Q: What does r2SCAN meta-GGA give for Pd4 Sb3 Sc1 Sr2 [No. 115]?
A: The real part of the dielectric function at 633 nm is 0.18 and the ε2 at 633 nm is 10.

Task: estimate the r2SCAN meta-GGA result for H10 Ni1 Sn2 Zr6 [No. 190].
Answer: real part of the dielectric function at 633 nm 2.3 and ε2 at 633 nm 19

Q: What does r2SCAN meta-GGA give for Al2 Au1 Pt1 Zr2 [No. 187]?
A: The real part of the dielectric function at 633 nm is 5.2 and the ε2 at 633 nm is 23.

Q: What does r²SCAN+rVV10 give for Ba2 Bi3 Ca1 Pt4 [No. 115]?
A: The real part of the dielectric function at 633 nm is 1.3 and the ε2 at 633 nm is 15.

Task: estimate the r2SCAN meta-GGA result for Ga1 N1 Ru1 Sr2 [No. 123].
Answer: real part of the dielectric function at 633 nm -10 and ε2 at 633 nm 13

Q: What does r2SCAN meta-GGA give for Rh3 Y2 Zn1 [No. 166]?
A: The real part of the dielectric function at 633 nm is 1.7 and the ε2 at 633 nm is 23.

Q: What does r2SCAN meta-GGA give for Au2 Pt1 Y1 [No. 119]?
A: The real part of the dielectric function at 633 nm is 0.82 and the ε2 at 633 nm is 26.

Task: estimate the r2SCAN meta-GGA result for Ti6Zn2CN [Fm-3m].
Answer: real part of the dielectric function at 633 nm 3.9 and ε2 at 633 nm 26

Task: estimate the r2SCAN meta-GGA result for Os1 V2 W1 [No. 225].
Answer: real part of the dielectric function at 633 nm 5.2 and ε2 at 633 nm 29

Q: What does r2SCAN meta-GGA give for As2 C1 Ca2 Ru2 [No. 12]?
A: The real part of the dielectric function at 633 nm is 5.5 and the ε2 at 633 nm is 15.

Task: estimate the r2SCAN meta-GGA result for Al1 Ga1 Sc2 [No. 51].
Answer: real part of the dielectric function at 633 nm -2.4 and ε2 at 633 nm 29

Task: estimate the r2SCAN meta-GGA result for ScNiGe [Pnma].
Answer: real part of the dielectric function at 633 nm 4.4 and ε2 at 633 nm 17